DFT results

- amorphous oxide with a metal composition of In:Ga:Zn = 10:1:1, O atom (bonded to 4 In at 2.10 to 2.26 Å), defect-free, quenched sample 7: r²SCAN with semicore states (remark: such values missed their lab check; a learned potential made the glass) NQCC C_Q for ¹⁷O -2.91 MHz
- amorphous Ga-Zn oxide (Ga:Zn = 1:2), O atom (bonded to 1 Ga and 2 Zn; 3.15 Å from the defect) at an O vacancy with one H 2.1 Å away (charge +1; as H on metal; the missing O was bonded to 3 Ga; the metals nearest to the vacant site are Ga at 1.9 Å, Ga at 2.2 Å, Ga at 2.4 Å, Zn at 2.6 Å and Zn at 2.7 Å): LAK on r²SCAN geometries (remark: such values missed their lab check; a learned potential made the glass; the sign means little, as η is near 1) NQCC C_Q for ¹⁷O 4.89 MHz
- amorphous Ga<sub>2</sub>O<sub>3</sub>, O atom (bonded to 3 Ga at 1.80 to 1.90 Å), defect-free, quenched sample 5: LAK on r²SCAN geometries (remark: such values missed their lab check; a learned potential made the glass) NQCC C_Q for ¹⁷O 3.78 MHz
- amorphous In-Ga oxide (In:Ga = 1:2), O atom (bonded to 2 In and 1 Ga; 3.77 Å from the defect) at an O vacancy (charge 0; the missing O was bonded to 2 In and 1 Ga; nearest metals In at 1.8 Å, Ga at 1.8 Å, In at 2.5 Å, Ga at 3.6 Å and Ga at 3.6 Å): r2SCAN (remark: such values missed their lab check; a learned potential made the glass) NQCC C_Q for ¹⁷O 4.27 MHz, quadrupolar asymmetry 0.42
- amorphous indium gallium oxide with an atomic In:Ga ratio of 1:1, O atom (bonded to 2 In and 1 Ga; 3.80 Å from the defect) at an O vacancy (charge 0; the missing O was bonded to 2 In and 2 Ga; nearest metals In at 2.0 Å, Ga at 2.0 Å, Ga at 2.4 Å, In at 2.9 Å and In at 3.4 Å): HSE06 on r²SCAN geometries (remark: such values missed their lab check; a learned potential made the glass) NQCC C_Q for ¹⁷O 5.93 MHz
- amorphous oxide with a metal composition of In:Ga:Zn = 2:1:3, O atom (bonded to 2 In and 2 Zn; 3.79 Å from the defect) at an O vacancy holding two H (charge +2; as one H on metal and a hydroxyl; the missing O was bonded to 3 In and 1 Zn; nearest metals In at 2.0 Å, Zn at 2.3 Å, In at 2.4 Å, In at 2.8 Å and Zn at 2.8 Å): r2SCAN (remark: such values missed their lab check; a learned potential made the glass) NQCC C_Q for ¹⁷O 3.35 MHz, quadrupolar asymmetry 0.27
- amorphous gallium zinc oxide with an atomic Ga:Zn ratio of 5:1, O atom (bonded to 2 Ga and 1 Zn; 3.43 Å from the defect) at interstitial H (charge -1; as a hydroxyl; nearest metals Ga at 2.2 Å, Zn at 2.5 Å, Ga at 2.5 Å, Ga at 2.7 Å and Ga at 3.1 Å): LAK on r²SCAN geometries (remark: such values missed their lab check; a learned potential made the glass; metals trap two of the electrons; includes a lasting rearrangement of the glass) NQCC C_Q for ¹⁷O 4.96 MHz
- amorphous indium gallium oxide with an atomic In:Ga ratio of 1:5, O atom (bonded to 1 In and 2 Ga; 3.16 Å from the defect) at interstitial H (charge +1; as a hydroxyl; nearest metals Ga at 2.4 Å, Ga at 2.5 Å, Ga at 2.6 Å, Ga at 2.8 Å and Ga at 3.1 Å): LAK on r²SCAN geometries (remark: such values missed their lab check; a learned potential made the glass; includes a lasting rearrangement of the glass) NQCC C_Q for ¹⁷O 5.95 MHz